First-principles data

Q: What does DFT (LDA) give for a neutral Zn vacancy (VZn) (site 2 of 3) in monoclinic magnesium cadmium zinc oxide Mg3Cd2Zn3O8 (Cm) (32-atom cell) (remark: doubtful: the moment doesn't fit the electron count, so bands are partly filled on this k-mesh)?
A: The total spin magnetic moment of the cell is 1.805 μ_B and the largest local spin magnetic moment μ_spin is 0.384 μ_B.